First-principles data

Experiment gives ZnO (P63mc) a defect level above the valence band of 180 meV (for As, acceptor, activation energy from temperature dependence of photoluminescence) and a defect level above the valence band of 164 meV (for As, As-related acceptor, deeper of two, photoluminescence).
Q: What does DD-RSH-CAM give for an As substitutional on O in zinc oxide (remark: further charges may be stable)?
A: The ε(+/3+) − Ev is 2.19 eV, the Ec − ε(+/3+) is 1.73 eV, the ε(0/+) − Ev is 2.30 eV, the Ec − ε(0/+) is 1.63 eV, the ε(-/0) − Ev is 2.91 eV and the Ec − ε(-/0) is 1.01 eV.